Computed values

OH-terminated α-cristobalite SiO$_2$(101) with 4.9 single Si-OH groups per nm², band of the O-H stretch of OH bonded to Hf (the 2nd highest in wavenumber of 3 such; one mode per cell) at the reacting site before the step Hf-O-H* + Hf(NMe2)4 → Hf-O-Hf(NMe2)3* + HNMe2 (earlier: HfCl4 binds at O-H and loses Cl as HCl, then H2O replaces the grafted group's Cl with OH, releasing HCl (three times)), A$_{cell}$ = 1.6 nm² by GGA-PBEsol (remark: not checked against measurements; rough, from few k-points) → infrared intensity (per cell, summed over both in-plane directions) 140 km/mol